Simulation summary

AsAlNP (R3m) was studied in PET-MAD-S 1.6 (machine-learned potential) (remark: without LO-TO splitting), where its highest zone-center phonon equals 651 cm-1. In experiments on GaAs (cubic, F-43m), the band gap is 1.35 eV. wurtzite gallium(III) arsenide was studied in PBE+D3(BJ), where its calculated band gap equals 0.40 eV. Within WC, a freestanding sheet of MoZrTaS6 (at the lattice parameters of MoZrTaSe6) is found to have a work function of 5.63 eV. Within DFT-PBE, Ba4CaO5 (I4/mmm) is found to have a lattice constant a of 3.892 Å, a lattice constant c of 27.51 Å, a density of 5.336 g/cm³ and a mean distance to the nearest neighbour of 2.571 Å. In experiments on unstrained SiO2 (quartz, P3121), the static permittivity is 4.5 (approximate). Within DFT-PBEsol, α-quartz SiO2 (P3221) (+1% biaxial strain in the (0001) plane) is found to have a static dielectric constant of 4.6. Within DFT-PBEsol, Ti2WNiSi4 (Pm) (-2% equibiaxial strain in (100)) is found to have a density of states within about 0.2 eV of the Fermi level of 0.456 states/eV per atom, an energy relative to the unstrained cell of 6.106 meV/atom and a mean in-plane stress, positive in tension of -3.859 GPa. NiFe (C2/m) (+1.6% [001] uniaxial strain) was studied in DFT-PBE, where its longest distance from Ni to its first shell of neighbours equals 2.585 Å and its mean transverse strain equals -0.435 %. Within DFT-PBE, BaSrZr2O6 (P4/mmm) is found to have a formation energy of -3.28 eV/atom.